crystal; space group; case; functional; remark; result
amorphous InGaZnO4 of low density (5.24 g/cm³); -; Ga atom (bonded to 4 O at 1.82 to 1.87 Å) (the highest in coupling of 3 such), defect-free, quenched sample 4; LAK on r2SCAN geometries; "such values missed their lab check; a learned potential made the glass"; ⁷¹Ga NMR quadrupolar coupling parameter C_Q 25.6 MHz
clean (110) facet of W; -; "reaction MoCl5 → MoCl4* + Cl* at a full inhibitor layer of aniline (bound by aniline → C6H6N* + ½ H2; 2.0 per nm²), less one molecule per cell,, slab cell with a surface area of 1.48 nm²"; rev-vdW-DF2//r2SCAN+rVV10; not checked against measurements; "transition-state energy referenced to the reactants at infinite separation -6.43 eV; activation barrier relative to the adsorbed state 0.18 eV; ΔETS, inhibited minus uninhibited surface, each at its best site -0.29 eV; reaction energy from the separated reactants to the adsorbed products -6.75 eV"
CHCHCCH on the mixed cobalt/silicon-terminated CoSi2 (110) surface; -; -; rev-vdW-DF2; -; "shortest C–Si bond length between adsorbate and surface 1.85 angstrom; shortest C–Co bond length between adsorbate and surface 2.04 angstrom; longest C-H bond length in the adsorbate 1.10 angstrom; largest C-C bond length inside the adsorbate 1.44 angstrom"
amorphous Si42C10O64 cell representing H-free SiOC with 9 at.% C; -; reaction Si-C + H2 → Si-H + H-C of one molecule with one Si-C bond, reaction at Si having 2 Si–O and 2 Si–C bonds, cleaving a representative 1.92 Å bond to C that is 4-fold coordinated by Si at 100°, 110° and 113° to the cleaved bond; rev-vdW-DF2 on r2SCAN+rVV10 geometries; "barely checked against measurements; the glass is a bond-switching model; other bonds change too; probably about 0.2 eV too low, to judge by coupled cluster on molecules"; "transition state energy ETS (referenced to the free gas and pristine glass) 3.03 eV; barrier to reaction from the molecule's energetically most favourable state beside the bond 1.52 eV"
reaction Ir(C2H4)(CO)(g) + e⁻ → Ir(CO)⁻(g) + C2H4⁺(g) + e⁻; -; -; PBE0-D3(BJ)//ωB97X-D3(BJ); "not checked against measurements; includes a large, rough spin-orbit shift"; thermochemical threshold at 0 K 10.78 eV
Pt2Al; Pnma; r2SCAN structure, axes b < a < c; LAK + Boltzmann transport with a constant relaxation time; "the same calculation in r2SCAN missed its lab check on Hall coefficients for a constant mean free path; a component's sign depends on the scattering that is assumed"; "295 K ordinary Hall coeff. (low field, B along a, − for electrons, + for holes) 3.40 ×10⁻¹⁰ m³/C; ordinary Hall coefficient for B ∥ b and ωcτ ≪ 1 at 295 K (RH < 0 for electrons) 1.29 ×10⁻¹⁰ m³/C; low-field ordinary Hall coefficient RH at 295 K for B ∥ c 3.56 ×10⁻¹⁰ m³/C; direction-averaged initial slope dρ_H/dB of the ordinary Hall resistivity at 295 K (negative if electron-like) 2.75 ×10⁻¹⁰ m³/C"
gas-phase dissociative electron attachment e⁻ + BCl2(NHMe) → BCl2 + NHMe⁻; -; -; CCSD(T)//ωB97X-D3(BJ); not checked against measurements; thermochemical threshold at 0 K 5.17 eV
tetragonal ZrO2; -; interstitial Na; r2SCAN with HSE06 band edges + a polaron self-interaction correction; "a lower state may be missing; such peaks were too low in GaN"; photoluminescence peak energy for radiative recombination of a valence-band hole with the defect in charge state 0 4.57 eV
Ga-Zn-O in the amorphous phase (Ga:Zn at. ratio 1:1); -; "O atom (neighbours Ga at 1.81 Å (which has 4 O), Zn at 1.99 Å (4 O), Zn at 2.01 Å (3 O); 2.86 Å from the defect) at an O vacancy holding one H (charge 0; as H on metal; the missing O was bonded to 1 Ga and 3 Zn; nearest metals Ga at 1.9 Å, Zn at 2.4 Å, Zn at 2.6 Å, Ga at 2.8 Å and Zn at 2.9 Å)"; LAK on r2SCAN geometries; "not checked against measurements; a learned potential made the glass; this form is never the stable one in HSE06"; "¹⁷O isotropic hyperfine coupling constant -48.0 MHz; principal value of A(¹⁷O) with the smallest magnitude -35.5 MHz; intermediate-magnitude principal value of the ¹⁷O hyperfine tensor -35.8 MHz; principal ¹⁷O hyperfine coupling constant of largest magnitude -72.6 MHz"
hydroxylated α-Al2O3(0001) surface with 15.3 bridging OH groups per nm²; -; "band of the Al-O stretch of OH bonded to two Al (mixed with the motion of the slab's own bonds; 2 modes per cell) at the reacting site after the step O-H* + O-HfCl3* → (O)2HfCl2* + HCl (earlier: HfCl4 binds at O-H and loses Cl as HCl), A_cell = 1.4 nm²"; r2SCAN+rVV10; "not checked against measurements; the product may have lower forms; less sure, as it couples to atoms that were held"; IIR per cell (E ⊥ surface) 16 km/mol
3C-SiC; F-43m; Au substituting for Si; HSE06; a charge may not be stable; "maximum stable charge state 2 e; lowest charge state that is stable -2 e"
sinoite (Si2ON2); -; interstitial Ru; DD-RSH-CAM; "a lower state may be missing; a charge may not be stable; the carriers may be the host's own; this method missed its lab check"; maximum stable charge state 3 e